DFT results

crystal	space group	case	theory	remark	result
FeCo2Al8	Immm	(001) slab, film thickness 5.3 Å	DFT (PBEsol)	not the ground state	electronic DOS in a window of about ±0.2 eV centered on the Fermi energy 0.499 states/eV per atom; highest spin magnetic moment among all atomic sites 0.000 Bohr magnetons
SnGe12Si	R3m	neutral tin antisite on the germanium site (Sn_Ge) (site 1 of 12), 42-atom supercell, elemental reference states	DFT (PBEsol)	doubtful: it relaxed to a cell whose proportions differ from the given one's by over 8%	formation energy E_f 0.48 eV